DFT results

- methylated amorphous SiO2 (a model of SiOCH), with 2.8 Si-CH3 and 1.4 OH per nm², TaCl5 adsorbed, 1.45 nm² cell, gas at 10 Pa: transition-state theory on HSE06-D3(BJ)//r2SCAN+rVV10 (remark: not checked against measurements; one patch of a glass that a learned potential made; the slab may have a lower form) log10(θ) at adsorption-desorption equilibrium for the intact molecule, 250 °C, reactions ignored -4.2